Within DD-PBE0 on HSE06 geometries, Al on Si's site next to Ti on Hf's site in HfSiO4 [I41/amd] (charge +2, spin 3/2, about C1 symmetry, nucleus: Ti with 7 O at 1.93 to 2.30 Å, part of the defect, 4.64 Å from the atom with the most spin) is found to have a Voronoi spin population of the atom of -0.036 electrons.
Within PBEsol on HSE06 geometries, Ga-site Nb (Nb_Ga) in zincblende GaP [#216] (charge +1, spin 1/2, about D2d symmetry, nucleus: Ga with 4 P at 2.36 Å, 7.72 Å from the atom with the most spin, mean of 8 alike) is found to have a Voronoi spin population of the atom of 0.001 electrons.